Calculated properties

## Sr4GeSeI2 (space group P2/m), neutral I vacancy (site 2 of 2), 32-atom cell, from the pure elements
TM results
remark: doubtful: it includes the strain energy of another functional's geometry
E_form: 3.9 eV

## MgSc2Sn (space group P4/mmm), neutral Mg-on-Sn antisite defect (Mg_Sn), 32-atom supercell, referenced to the pure elements
MACE-MPA-0 (machine-learned potential) results
E_form: 1.7 eV

## Mn3Fe8Si5 (space group Pm-3m), neutral Si-on-Fe antisite defect (Si_Fe), 32-atom supercell, referenced to the pure elements
r2SCAN meta-GGA results
remark: doubtful
E_form: 1.2 eV

## SrLa2Ag2Al7 (space group C2/m), neutral vacant Al site (Va_Al) (6-fold site), 36-atom supercell, referenced to the pure elements
OFR2 results
remark: doubtful: it includes the strain energy of another functional's geometry
E_form: 2.0 eV

## MgSc2SnN4 (space group Pmm2), neutral vacant Sn site (Va_Sn), 32-atom supercell, referenced to the pure elements
HSE06 hybrid DFT results
remark: doubtful: it includes the strain energy of another functional's geometry
E_form: 7.6 eV

## Ag5Al (space group Pmmn), neutral vacant Ag site (Va_Ag) (site 1 of 3), 24-atom cell, Al-rich growth conditions
optPBE-vdW results
remark: doubtful: it includes the strain energy of another functional's geometry
E_form: 0.5 eV

## ordered Ga0.4Al0.6P0.2As0.8 (space group Imm2), neutral vacant Ga site (Va_Ga) (next to 4 As), 30-atom supercell, referenced to the pure elements
DFT (PBEsol) results
E_form: 3.7 eV

## Sc3ZrGa12 (space group P4/mmm), neutral vacant Sc site (Va_Sc) (site 1 of 2), 32-atom supercell, referenced to the pure elements
PET-OMAD-S (machine-learned potential) results
E_form: 2.4 eV

## Rb5AuO2Po (space group P4/mmm), neutral vacant O site (Va_O), 36-atom supercell, referenced to the pure elements
MS1 results
remark: doubtful: it includes the strain energy of another functional's geometry
E_form: 3.6 eV

## HfZrTiPdNi3As4 (space group P1), neutral Ni vacancy (4-fold site), 33-atom cell, from the pure elements
r2SCAN meta-GGA results
E_form: 1.0 eV

## Li2UN2 (space group P-3m1), neutral vacant Li site (Va_Li), 30-atom supercell, referenced to the pure elements
DFT (PBEsol) results
E_form: 0.0 eV

## Ru2O5 (space group C2/m), neutral vacant Ru site (Va_Ru), 28-atom cell, O-rich growth conditions
DFT (PBEsol) results
E_form: 1.5 eV